PBEsol on HSE06 geometries run on wurtzite gallium mononitride (P63mc, no. 186), Mn_Ga–Si_Ga center, charge 0, spin 5/2, about Cs symmetry, nucleus: Ga with 4 N at 1.91 to 1.97 Å, 3.19 Å from the atom with the most spin, mean of 2 alike finished: ⁶⁹Ga quadrupolar coupling constant C_Q = -10.2 MHz, local spin population from Voronoi analysis = 0.011 electrons